Computed values

With DFT-LDA, we obtain for tetragonal TaSiAs(100) in P4/nmm, #129 (film thickness 3.5 Å) (remark: doubtful: it includes the strain energy of another functional's geometry) a γ_surf of 1.9 J/m^2.
With PET-MAD-S 1.6 (machine-learned potential), we obtain for a neutral vacancy on the Te sublattice (VTe) (site 3 of 3) in trigonal Zr2SeTe3 in P3m1, #156 (24-atom cell, chemical potentials of the pure elements) (remark: doubtful: it includes the strain energy of another functional's geometry) a formation energy of 2.6 eV.